Sb₂SSe₂, freestanding sheet, two layers, turned 180°, Se over S | optB88-vdW | valence band maximum below the vacuum level 5.55 eV